Relaxed structures from a DFT study of interstitial O near the interface of monoclinic HfO2(001) on amorphous SiO2

They can include metastable forms and reference structures, such as a clean host or a free molecule. Learned potentials proposed many of the starting structures, and made any amorphous part.

A periodic cell (Hf50O179Si39, charge -1, net moment 1 μB), relaxed in r2SCAN:
268
Lattice="11.4649 0 0 0.1224 11.5557 0 0 0 26.6217" pbc="T T T"
O 10.554 1.808 0.1
O 0.549 4.066 0.07
O 2.901 8.601 0.119
O 7.953 8.829 0.09
O 3.478 11.284 0.075
O 1.176 6.707 0.179
O 6.167 4.126 0.266
O 2.78 2.258 0.445
O 9.66 5.285 0.534
O 0.61 9.296 0.501
O 7.487 0.235 0.604
Hf 5.707 11.4 0.683
O 5.435 6.937 0.907
Hf 3.507 6.722 1.043
Hf 10.021 9.01 0.968
Hf 0.823 2.226 1.243
Hf 7.762 4.481 1.216
Hf 4.738 3.149 1.349
Hf 9.151 0.789 1.396
Hf 0.163 5.571 1.602
Hf 2.436 10.077 1.562
O 3.579 4.794 1.701
Hf 6.84 7.997 1.668
O 1.223 0.3 1.77
O 8.335 2.69 1.778
O 5.856 9.721 1.862
O 10.657 7.348 1.984
O 5.51 1.424 2.325
O 7.775 6.152 2.448
O 10.152 10.686 2.38
O 0.935 3.761 2.565
O 3.332 8.348 2.589
O 10.837 1.734 2.735
O 8.642 8.675 2.7
O 6.293 4.016 2.801
O 1.742 6.267 2.78
O 3.879 10.955 2.783
O 3.509 2.755 3.154
O 10.359 5.122 3.236
O 8.174 0.572 3.27
O 1.269 9.717 3.268
O 6.062 7.676 3.55
Hf 7.149 2.293 3.679
Hf 2.685 4.539 3.722
Hf 9.522 6.982 3.704
Hf 0.353 11.538 3.652
Hf 4.869 9.344 3.767
Hf 3.977 1.02 4.045
Hf 6.389 5.712 4.117
O 4.327 5.816 4.135
Hf 1.818 7.898 4.142
Hf 8.675 10.309 4.089
Hf 10.869 3.343 4.158
O 1.937 0.771 4.415
O 6.663 10.117 4.433
O 8.861 3.036 4.493
O 11.243 7.567 4.548
O 5.864 1.361 5.001
O 10.557 10.543 5.038
O 1.286 3.604 5.111
O 8.265 5.952 5.098
O 3.676 8.259 5.175
O 11.145 1.452 5.332
O 6.639 3.84 5.373
O 3.913 4.207 5.391
O 2.039 6.11 5.412
O 8.955 8.406 5.361
O 4.386 10.716 5.354
O 1.373 8.958 5.921
O 8.287 11.316 5.916
O 3.599 1.868 5.999
O 10.503 4.383 5.955
O 5.976 6.57 6.003
Hf 1.586 1.717 6.304
Hf 8.496 4.057 6.345
Hf 3.967 6.255 6.328
Hf 10.864 8.615 6.333
Hf 6.277 11.017 6.297
Hf 9.911 0.412 6.7
Hf 5.22 2.934 6.686
Hf 3.119 9.625 6.745
Hf 0.79 5.051 6.778
Hf 7.695 7.359 6.766
O 2.095 11.401 7.034
O 8.992 2.232 7.124
O 6.699 9.138 7.078
O 11.307 6.847 7.225
O 6.181 1.109 7.625
O 4.703 4.775 7.565
O 10.878 10.269 7.642
O 1.673 3.346 7.721
O 8.566 5.671 7.74
O 3.995 7.914 7.762
O 4.778 10.531 7.931
O 0.101 1.287 7.955
O 7.064 3.62 7.993
O 2.43 5.872 8.041
O 9.343 8.193 8.026
O 8.804 0.068 8.501
O 4.251 2.48 8.528
O 2.014 9.286 8.517
O 11.138 4.696 8.611
O 6.651 7.032 8.677
Hf 7.902 1.87 8.88
Hf 5.65 8.804 8.927
Hf 1.089 11.099 8.871
Hf 3.347 4.255 9.053
Hf 10.214 6.504 9.05
Hf 4.697 0.638 9.24
Hf 9.369 9.83 9.341
Hf 0.162 2.897 9.369
Hf 7.046 5.19 9.402
Hf 2.497 7.537 9.442
O 2.703 0.273 9.65
O 7.383 9.518 9.725
O 9.637 2.43 9.869
O 0.519 7.096 9.91
O 5.114 4.801 10.07
O 6.569 0.844 10.233
O 11.247 10.115 10.199
O 2.005 3.182 10.34
O 8.913 5.367 10.358
O 4.428 7.727 10.406
O 0.457 0.984 10.544
O 7.331 3.28 10.527
O 5.124 10.234 10.498
O 2.829 5.62 10.673
O 9.679 7.902 10.732
O 4.307 1.646 11.06
O 2.1 8.835 11.1
O 8.955 10.971 11.118
O 11.237 3.9 11.254
Hf 2.31 1.213 11.517
Hf 9.2 3.645 11.564
O 6.711 6.163 11.596
Hf 7.043 10.474 11.578
Hf 4.724 5.922 11.713
Hf 0.107 8.254 11.695
Hf 6.115 2.222 11.78
Hf 10.739 11.537 11.819
Hf 3.844 9.462 11.882
Hf 1.544 4.591 12.046
O 3.016 11.142 12.346
Hf 8.409 7.065 12.387
O 7.555 8.807 12.4
O 5.008 3.842 12.59
O 1.446 6.887 12.582
O 10.994 9.84 12.708
O 9.63 1.647 12.796
O 7.181 0.687 12.861
O 2.521 2.883 12.861
O 7.607 3.087 13.04
O 3.98 7.746 13.042
O 0.684 0.666 13.14
O 9.342 4.959 13.074
O 5.452 10.487 13.077
O 10.485 7.09 13.19
O 3.27 5.411 13.317
O 4.733 1.552 13.627
Si 8.235 1.712 13.628
Si 3.97 3.056 13.58
Si 2.69 6.903 13.609
O 0.461 4.78 13.671
Si 10.574 5.594 13.934
Si 5.015 0.009 14.239
O 1.577 9.827 14.275
O 8.093 6.955 14.382
Si 0.824 11.302 14.455
O 3.815 3.466 15.094
O 2.259 7.407 15.094
O 3.931 10.958 15.095
O 10.782 11.056 15.062
O 8.178 1.675 15.257
O 6.126 0.22 15.387
O 10.383 5.392 15.54
Si 1.565 8.802 15.544
O 8.915 9.174 15.59
O 1.538 0.428 15.693
Si 8.231 7.694 15.784
O 11.475 8.65 15.943
Si 10.329 9.812 16.009
Si 6.873 1.372 16.218
Si 2.892 11.111 16.303
O 5.969 2.72 16.425
O 6.764 7.833 16.432
Si 4.579 3.57 16.496
O 2.384 9.607 16.709
O 4.773 5.151 16.761
O 9.06 6.949 16.999
Si 10.265 5.877 17.071
O 10.258 10.37 17.511
O 3.425 0.326 17.553
O 3.524 2.987 17.563
O 0.181 6.573 17.554
O 7.205 0.78 17.69
O 4.564 7.711 17.655
Si 6.075 8.32 17.787
Si 4.212 6.143 17.918
O 6.312 9.908 17.852
O 2.636 5.976 18.125
O 10.023 4.715 18.225
Si 3.072 1.681 18.378
O 1.494 1.675 18.695
Si 7.031 11.081 18.702
Si 1.222 6.382 18.766
Si 10.067 10.593 19.083
O 4.999 5.66 19.245
O 6.64 7.721 19.201
O 8.464 10.679 19.366
O 10.724 0.385 19.502
O 1.367 7.742 19.608
O 3.964 1.715 19.707
Si 10.724 4.402 19.687
O 0.664 5.209 19.729
Si 0.389 1.473 19.867
O 10.761 9.382 19.915
O 5.947 11.376 19.863
O 11.04 2.854 19.983
Si 6.145 6.445 20.063
O 7.4 5.481 20.327
O 1.826 10.157 20.446
Si 0.751 8.931 20.488
Si 4.831 0.782 20.688
O 9.809 4.873 20.938
O 1.203 1.024 21.219
O 5.861 1.724 21.486
O 5.461 6.824 21.492
Si 8.341 5.027 21.561
Si 2.213 11.252 21.596
O 3.822 11.545 21.572
O 5.217 4.196 21.973
O 0.592 8.477 22.039
O 7.753 3.606 22.138
Si 6.252 3.008 22.362
Si 5.038 5.696 22.578
O 8.319 6.195 22.706
O 1.738 10.607 23.023
O 3.559 5.844 23.144
Si 0.776 9.322 23.41
O 6.067 2.467 23.882
O 6.029 5.796 23.852
O 10.797 9.799 23.93
Si 7.407 6.591 24.008
O 10.134 0.691 24.318
O 7.11 8.151 24.253
O 11.308 2.949 24.422
O 1.719 4.713 24.388
O 8.301 10.387 24.468
O 3.551 1.387 24.554
Si 3.238 5.179 24.602
O 1.373 8.399 24.592
O 10.699 5.452 24.758
Si 9.825 10.75 24.786
Si 4.811 2.403 24.88
O 4.137 3.86 24.912
Si 0.351 4.339 25.084
Si 11.136 1.567 25.197
O 8.15 6.012 25.33
Si 7.287 9.408 25.284
O 1.149 0.952 25.601
O 5.959 10.199 25.693
O 3.503 6.2 25.765
Si 9.703 6.196 25.787
Si 2.767 1.031 25.939
O 10.152 7.71 25.984
Si 1.409 8.196 26.195
O 5.235 1.798 26.338
O 9.997 10.745 26.399

A periodic cell (Hf50O179Si39, charge -1, net moment 1 μB), relaxed in r2SCAN:
268
Lattice="11.4649 0 0 0.1224 11.5557 0 0 0 26.6217" pbc="T T T"
O 10.546 1.801 0.096
O 0.538 4.054 0.054
O 2.892 8.6 0.113
O 7.958 8.85 0.118
O 3.468 11.268 0.064
O 1.146 6.699 0.17
O 6.146 4.19 0.299
O 2.767 2.222 0.447
O 9.656 5.269 0.523
O 0.6 9.284 0.504
O 7.473 0.247 0.594
O 5.499 7.143 0.608
Hf 5.698 11.387 0.685
Hf 3.628 6.775 0.973
Hf 10.007 9 0.972
Hf 0.812 2.241 1.234
Hf 7.772 4.487 1.239
Hf 4.756 3.14 1.327
Hf 9.142 0.781 1.387
O 3.34 4.689 1.398
Hf 0.149 5.575 1.585
Hf 2.41 10.085 1.551
Hf 6.829 7.993 1.679
O 1.2 0.309 1.766
O 8.332 2.675 1.789
O 5.865 9.749 1.9
O 10.613 7.331 1.987
O 5.473 1.405 2.322
O 7.716 6.164 2.405
O 10.144 10.684 2.383
O 0.928 3.765 2.563
O 3.282 8.399 2.579
O 10.827 1.746 2.738
O 8.628 8.671 2.723
O 6.315 3.952 2.817
O 4.355 5.876 2.764
O 1.649 6.282 2.824
O 3.847 10.977 2.78
O 3.568 2.857 3.159
O 10.31 5.102 3.216
O 8.153 0.544 3.261
O 1.233 9.739 3.271
O 5.947 7.638 3.532
Hf 0.22 0.006 3.646
Hf 2.742 4.667 3.629
Hf 7.18 2.284 3.698
Hf 9.455 6.945 3.702
Hf 4.834 9.361 3.756
Hf 3.981 1.068 4.003
Hf 10.9 3.365 4.148
Hf 6.105 5.648 4.132
Hf 1.77 7.933 4.129
Hf 8.668 10.3 4.087
O 1.943 0.813 4.398
O 8.89 3.016 4.503
O 6.654 10.067 4.459
O 11.204 7.558 4.555
O 4.32 4.923 4.928
O 5.856 1.314 5.004
O 10.542 10.561 5.039
O 1.334 3.67 5.108
O 8.144 5.923 5.065
O 3.653 8.241 5.168
O 11.164 1.479 5.341
O 6.647 3.741 5.395
O 2.088 6.124 5.419
O 8.931 8.383 5.371
O 4.363 10.733 5.352
O 3.598 2.074 5.895
O 10.503 4.422 5.936
O 1.353 8.988 5.916
O 8.279 11.324 5.918
O 5.896 6.621 6.013
Hf 1.603 1.761 6.277
Hf 8.486 4.073 6.319
Hf 10.838 8.619 6.328
Hf 6.275 10.991 6.286
Hf 3.905 6.313 6.456
Hf 9.905 0.432 6.696
Hf 5.287 2.819 6.708
Hf 7.657 7.337 6.733
Hf 3.1 9.652 6.736
Hf 0.781 5.067 6.764
O 2.14 11.458 7.041
O 8.986 2.255 7.136
O 6.702 9.134 7.094
O 11.323 6.867 7.232
O 4.501 4.608 7.392
O 6.191 1.1 7.634
O 10.873 10.289 7.635
O 1.659 3.369 7.724
O 8.565 5.682 7.735
O 3.984 7.972 7.801
O 4.782 10.535 7.934
O 0.099 1.304 7.952
O 7.039 3.642 8.008
O 9.342 8.201 8.024
O 2.432 5.909 8.07
O 8.805 0.085 8.506
O 4.231 2.42 8.542
O 1.988 9.304 8.508
O 11.134 4.708 8.605
O 6.623 7.019 8.662
Hf 7.907 1.886 8.888
Hf 5.66 8.812 8.933
Hf 1.08 11.121 8.866
Hf 3.321 4.212 9.038
Hf 10.219 6.521 9.044
Hf 4.692 0.609 9.273
Hf 9.372 9.839 9.333
Hf 0.151 2.904 9.366
Hf 7.078 5.206 9.422
Hf 2.485 7.57 9.463
O 2.7 0.238 9.684
O 7.39 9.52 9.731
O 9.633 2.436 9.878
O 0.516 7.109 9.92
O 5.101 4.848 9.969
O 6.575 0.845 10.241
O 11.245 10.126 10.196
O 1.998 3.163 10.337
O 8.939 5.378 10.377
O 4.421 7.729 10.416
O 0.451 0.989 10.544
O 7.328 3.291 10.54
O 5.131 10.228 10.514
O 2.821 5.601 10.669
O 9.677 7.911 10.735
O 4.306 1.629 11.08
O 2.098 8.853 11.113
O 8.955 10.972 11.121
O 11.237 3.898 11.258
Hf 2.302 1.202 11.53
Hf 9.202 3.641 11.58
O 6.712 6.144 11.56
Hf 7.052 10.465 11.59
Hf 4.711 5.924 11.671
Hf 0.101 8.256 11.705
Hf 6.121 2.206 11.788
Hf 10.736 11.539 11.817
Hf 3.847 9.469 11.903
Hf 1.545 4.586 12.047
Hf 8.411 7.05 12.379
O 7.545 8.787 12.397
O 3.028 11.147 12.379
O 5.002 3.844 12.543
O 1.45 6.889 12.579
O 10.99 9.844 12.71
O 9.633 1.656 12.799
O 7.195 0.677 12.872
O 2.524 2.881 12.862
O 3.986 7.742 13.041
O 0.685 0.662 13.139
O 7.601 3.082 13.052
O 9.344 4.952 13.088
O 5.461 10.49 13.088
O 10.484 7.084 13.187
O 3.276 5.407 13.302
O 4.754 1.567 13.629
Si 8.24 1.71 13.639
Si 3.98 3.069 13.564
Si 2.696 6.897 13.605
O 0.467 4.785 13.675
Si 10.578 5.593 13.942
Si 5.022 0.019 14.245
O 1.578 9.82 14.271
O 8.093 6.947 14.374
Si 0.824 11.295 14.455
O 3.841 3.486 15.076
O 2.262 7.401 15.09
O 3.934 10.972 15.096
O 10.782 11.052 15.06
O 8.189 1.674 15.267
O 6.131 0.227 15.394
O 10.389 5.393 15.546
Si 1.569 8.797 15.543
O 8.919 9.167 15.575
O 1.536 0.422 15.693
Si 8.231 7.689 15.776
O 11.479 8.649 15.943
Si 10.328 9.807 16.006
Si 6.879 1.376 16.227
Si 2.893 11.11 16.305
O 5.98 2.727 16.427
O 6.764 7.83 16.423
Si 4.588 3.576 16.489
O 2.392 9.602 16.703
O 4.774 5.156 16.758
O 9.061 6.951 16.994
Si 10.267 5.881 17.078
O 3.525 2.98 17.541
O 10.247 10.364 17.506
O 3.421 0.321 17.559
O 0.184 6.576 17.558
O 7.205 0.782 17.698
O 4.569 7.712 17.658
Si 6.083 8.316 17.785
O 6.326 9.903 17.849
Si 4.215 6.144 17.92
O 2.639 5.978 18.13
O 10.021 4.721 18.232
Si 3.077 1.684 18.376
O 1.499 1.686 18.696
Si 7.033 11.079 18.706
Si 1.225 6.383 18.771
Si 10.068 10.594 19.08
O 5.008 5.653 19.24
O 6.652 7.711 19.194
O 8.467 10.683 19.372
O 10.73 0.386 19.488
O 1.37 7.745 19.61
O 3.976 1.723 19.7
Si 10.723 4.405 19.694
O 0.665 5.21 19.732
Si 0.39 1.477 19.864
O 10.763 9.383 19.91
O 5.94 11.366 19.859
O 11.037 2.855 19.981
Si 6.154 6.436 20.059
O 7.407 5.471 20.324
O 1.825 10.16 20.445
Si 0.751 8.934 20.489
Si 4.832 0.782 20.686
O 9.813 4.875 20.948
O 1.199 1.026 21.217
O 5.871 1.712 21.483
O 5.464 6.817 21.483
Si 8.341 5.023 21.567
Si 2.208 11.255 21.596
O 3.817 11.552 21.568
O 5.232 4.187 21.953
O 0.587 8.481 22.038
O 7.762 3.595 22.14
Si 6.259 3 22.359
Si 5.032 5.683 22.561
O 8.301 6.19 22.709
O 1.732 10.609 23.022
O 3.54 5.805 23.094
Si 0.767 9.325 23.412
O 6.006 5.792 23.847
O 6.06 2.464 23.879
O 10.788 9.8 23.927
Si 7.389 6.579 24.016
O 10.108 0.686 24.317
O 7.106 8.139 24.272
O 11.28 2.941 24.412
O 1.703 4.682 24.358
O 8.287 10.372 24.479
O 3.554 1.372 24.558
Si 3.217 5.169 24.568
O 1.362 8.402 24.592
O 10.693 5.451 24.748
Si 9.81 10.742 24.79
Si 4.801 2.403 24.875
O 4.125 3.856 24.902
Si 0.337 4.329 25.068
Si 11.118 1.558 25.189
O 8.14 5.985 25.324
Si 7.278 9.394 25.304
O 1.135 0.937 25.573
O 3.468 6.227 25.693
O 5.949 10.19 25.703
Si 9.691 6.186 25.779
Si 2.748 1.012 25.929
O 10.127 7.704 25.981
Si 1.401 8.181 26.195
O 5.243 1.821 26.341
O 9.993 10.743 26.402

A periodic cell (Hf50O179Si39, charge -1, net moment 1 μB), relaxed in r2SCAN:
268
Lattice="11.4649 0 0 0.1224 11.5557 0 0 0 26.6217" pbc="T T T"
O 10.56 1.789 0.098
O 0.515 4.044 0.073
O 1.109 6.675 0.144
O 7.94 8.822 0.112
O 3.458 11.238 0.053
O 2.891 8.54 0.167
O 6.144 4.119 0.269
O 2.747 2.2 0.42
O 9.634 5.277 0.54
O 0.606 9.275 0.502
O 7.474 0.227 0.632
Hf 5.693 11.385 0.694
O 5.458 6.906 0.944
Hf 10.014 9 0.966
Hf 3.539 6.692 1.119
Hf 0.82 2.233 1.242
Hf 7.731 4.492 1.234
Hf 4.713 3.133 1.32
Hf 9.146 0.792 1.4
O 3.417 4.687 1.537
Hf 0.125 5.568 1.584
Hf 2.426 10.069 1.559
Hf 6.85 7.985 1.71
O 1.211 0.296 1.772
O 8.322 2.697 1.792
O 5.84 9.707 1.871
O 10.614 7.334 1.987
O 5.492 1.413 2.339
O 10.15 10.693 2.385
O 7.747 6.142 2.47
O 0.916 3.768 2.565
O 3.318 8.396 2.611
O 10.838 1.74 2.743
O 8.649 8.685 2.712
O 6.257 3.998 2.805
O 1.685 6.294 2.754
O 3.874 10.97 2.772
O 3.507 2.783 3.146
O 10.34 5.119 3.248
O 8.184 0.583 3.285
O 1.252 9.719 3.273
O 4.228 6.109 3.482
Hf 2.706 4.604 3.618
O 6.134 7.733 3.619
Hf 0.361 11.547 3.646
Hf 7.166 2.314 3.685
Hf 9.475 6.961 3.714
Hf 4.873 9.352 3.771
Hf 3.995 1.043 4.013
Hf 6.168 5.692 4.143
Hf 1.819 7.91 4.136
Hf 8.685 10.318 4.084
Hf 10.894 3.357 4.153
O 1.953 0.778 4.418
O 6.667 10.161 4.427
O 8.892 3.037 4.496
O 11.236 7.556 4.552
O 5.871 1.344 5.018
O 4.335 4.722 4.959
O 10.564 10.559 5.043
O 1.34 3.655 5.106
O 8.197 5.947 5.117
O 3.679 8.27 5.2
O 11.172 1.478 5.344
O 6.676 3.763 5.388
O 2.098 6.105 5.404
O 8.95 8.403 5.365
O 4.385 10.739 5.358
O 3.607 2.052 5.909
O 1.376 8.978 5.918
O 8.302 11.312 5.935
O 10.52 4.401 5.954
O 5.902 6.582 6.023
Hf 1.612 1.752 6.278
Hf 8.503 4.075 6.328
Hf 10.861 8.622 6.319
Hf 6.297 11 6.288
Hf 3.907 6.329 6.421
Hf 9.923 0.43 6.701
Hf 5.307 2.813 6.694
Hf 7.681 7.341 6.74
Hf 3.119 9.66 6.744
Hf 0.79 5.064 6.769
O 2.147 11.455 7.049
O 8.994 2.25 7.135
O 6.695 9.125 7.067
O 11.329 6.863 7.228
O 4.484 4.603 7.345
O 6.209 1.096 7.638
O 10.889 10.283 7.641
O 1.67 3.366 7.723
O 8.579 5.676 7.759
O 3.997 7.954 7.797
O 4.794 10.533 7.939
O 0.111 1.302 7.958
O 7.044 3.643 8.004
O 9.346 8.2 8.017
O 2.443 5.914 8.053
O 8.828 0.088 8.516
O 4.26 2.429 8.542
O 2.009 9.304 8.514
O 11.153 4.71 8.614
O 6.644 7.025 8.661
Hf 7.918 1.885 8.888
Hf 5.67 8.809 8.928
Hf 1.093 11.119 8.872
Hf 3.329 4.212 9.021
Hf 10.23 6.521 9.046
Hf 4.705 0.612 9.272
Hf 9.386 9.837 9.333
Hf 0.163 2.902 9.369
Hf 7.096 5.209 9.423
Hf 2.498 7.565 9.459
O 2.712 0.244 9.684
O 7.399 9.53 9.715
O 9.644 2.441 9.878
O 5.109 4.863 9.941
O 0.529 7.112 9.916
O 6.588 0.844 10.241
O 11.259 10.123 10.201
O 2.014 3.165 10.332
O 8.955 5.383 10.392
O 4.434 7.73 10.411
O 0.462 0.989 10.548
O 7.338 3.293 10.538
O 5.142 10.227 10.513
O 2.829 5.601 10.657
O 9.688 7.915 10.729
O 4.319 1.624 11.08
O 2.111 8.851 11.113
O 8.967 10.964 11.123
O 11.251 3.89 11.263
Hf 2.314 1.203 11.532
Hf 9.214 3.64 11.583
O 6.721 6.138 11.552
Hf 7.061 10.464 11.586
Hf 4.72 5.924 11.656
Hf 0.113 8.258 11.701
Hf 6.133 2.204 11.786
Hf 10.746 11.537 11.82
Hf 3.858 9.469 11.9
Hf 1.557 4.587 12.042
Hf 8.421 7.044 12.376
O 7.547 8.778 12.381
O 3.036 11.146 12.378
O 5.011 3.844 12.526
O 1.46 6.887 12.573
O 10.998 9.841 12.712
O 9.642 1.653 12.8
O 7.205 0.673 12.872
O 2.536 2.882 12.862
O 3.998 7.738 13.034
O 0.692 0.658 13.144
O 7.61 3.079 13.052
O 9.355 4.945 13.097
O 5.47 10.492 13.087
O 10.491 7.081 13.181
O 3.288 5.405 13.289
O 4.766 1.571 13.629
Si 8.248 1.707 13.64
Si 3.994 3.075 13.557
Si 2.708 6.895 13.598
O 0.482 4.786 13.673
Si 10.591 5.592 13.942
Si 5.029 0.02 14.243
O 1.587 9.816 14.269
O 8.09 6.948 14.371
Si 0.829 11.288 14.457
O 3.869 3.506 15.067
O 2.274 7.394 15.083
O 3.94 10.975 15.095
O 10.788 11.042 15.065
O 8.196 1.673 15.268
O 6.138 0.225 15.393
O 10.406 5.397 15.547
Si 1.578 8.788 15.537
O 8.923 9.157 15.579
O 1.539 0.414 15.697
Si 8.227 7.683 15.777
O 11.487 8.636 15.933
Si 10.336 9.793 16.007
Si 6.887 1.372 16.228
Si 2.898 11.102 16.305
O 5.986 2.722 16.435
O 6.763 7.828 16.432
Si 4.596 3.572 16.491
O 2.401 9.592 16.698
O 4.782 5.148 16.784
O 9.052 6.936 16.992
Si 10.265 5.876 17.079
O 3.518 2.966 17.521
O 10.261 10.34 17.512
O 3.421 0.308 17.564
O 0.17 6.585 17.575
O 7.217 0.774 17.696
O 4.563 7.707 17.657
Si 6.075 8.313 17.792
Si 4.205 6.142 17.931
O 6.32 9.9 17.854
O 2.626 5.973 18.125
O 10.021 4.71 18.227
Si 3.075 1.677 18.37
O 1.498 1.682 18.694
Si 7.038 11.074 18.706
Si 1.217 6.38 18.78
Si 10.074 10.581 19.083
O 6.629 7.716 19.21
O 4.978 5.664 19.267
O 8.471 10.67 19.369
O 10.732 0.377 19.484
O 1.373 7.735 19.627
O 3.979 1.726 19.689
Si 10.715 4.396 19.694
O 0.656 5.204 19.738
Si 0.389 1.47 19.862
O 10.767 9.376 19.924
O 5.951 11.376 19.861
O 11.033 2.846 19.981
Si 6.129 6.445 20.082
O 7.385 5.482 20.338
O 1.829 10.154 20.448
Si 0.756 8.928 20.502
Si 4.834 0.789 20.68
O 9.793 4.864 20.94
O 1.2 1.021 21.215
O 5.862 1.727 21.481
O 5.444 6.821 21.512
Si 8.328 5.027 21.572
Si 2.214 11.253 21.595
O 3.821 11.554 21.559
O 5.191 4.193 21.976
O 0.597 8.479 22.053
O 7.734 3.61 22.151
Si 6.233 3.011 22.368
Si 5.018 5.688 22.596
O 8.31 6.196 22.714
O 1.748 10.609 23.024
O 3.551 5.844 23.184
Si 0.787 9.327 23.425
O 6.038 2.464 23.884
O 6.023 5.769 23.858
O 10.809 9.806 23.942
Si 7.392 6.578 24.018
O 10.096 0.691 24.321
O 7.084 8.134 24.272
O 11.327 2.928 24.418
O 1.707 4.734 24.42
O 3.538 1.36 24.545
O 8.296 10.355 24.474
O 1.392 8.408 24.604
Si 3.231 5.186 24.652
O 10.666 5.421 24.759
Si 9.814 10.741 24.792
Si 4.784 2.387 24.883
O 4.108 3.842 24.943
Si 0.337 4.327 25.088
Si 11.129 1.544 25.188
O 8.128 5.993 25.338
Si 7.277 9.391 25.301
O 1.127 0.879 25.553
O 5.955 10.194 25.703
O 3.508 6.206 25.81
Si 9.681 6.183 25.788
Si 2.735 0.979 25.913
O 10.121 7.702 25.977
Si 1.408 8.163 26.205
O 5.22 1.776 26.338
O 9.985 10.741 26.404
